According to r2SCAN+rVV10, Tl4TiO4 (P42/n) has a formation energy with respect to competing phases of 65 meV per atom.

At the r²SCAN level, Fe2GaB2 (#141) shows a formation energy with respect to competing phases of 77 meV per atom.

At the r2SCAN+U+rVV10 level, Cu19O10 (#10) shows a formation energy with respect to competing phases of 28 meV per atom.

At the r²SCAN level, Sc3HfHgB7 (#164) shows a formation energy with respect to competing phases of 20 meV per atom and an electronic density of states at the Fermi level N(EF) of 0.31 per eV per atom.

At the r²SCAN level, Lu2HfO4S (R-3m) shows a formation energy with respect to competing phases of 49 meV per atom.

At the r²SCAN level, RbLiO2 (C2/m) shows a formation energy with respect to competing phases of 22 meV per atom.

At the r2SCAN+rVV10 level, La5Ni2PtGa2Si3BrF (R3m) shows a formation energy with respect to competing phases of 55 meV per atom and an electronic density of states at the Fermi level N(EF) of 0.52 per eV per atom.

According to r2SCAN+rVV10, LiGdGe30Te24Se8 (#8) has a formation energy with respect to competing phases of 72 meV per atom and a cohesive energy of 3.42 eV per atom.

According to r²SCAN, TlY2BiO7 (C2) (remark: with spin-orbit coupling) has a formation energy with respect to competing phases of 41 meV per atom.

At the r²SCAN level, GdY17Ga6O36 (#8) shows a formation energy with respect to competing phases of 71 meV per atom and a cohesive energy of 6.60 eV per atom.

According to HSE06, Na4Ag4GaAl7O16 (#1) has a formation energy with respect to competing phases of 23 meV per atom.

At the r2SCAN+rVV10 level, Sc5Te4Se4 (C2/m) shows a formation energy with respect to competing phases of 90 meV per atom and an electronic density of states at the Fermi level N(EF) of 0.11 per eV per atom.